{"compound": "S-covered Mo(110) at a coverage of 10.7 S atoms/nm², starting from the clean surface", "system": "0.84 nm² supercell", "method": "r²SCAN+rVV10", "remark": "from a provisional projection", "mean S-Mo ICOHP for added sulfur bonded to 3 Mo [eV]": -3.33, "mean BO(S–Mo) by ICOBI, added S bonded to 3 Mo": 0.59}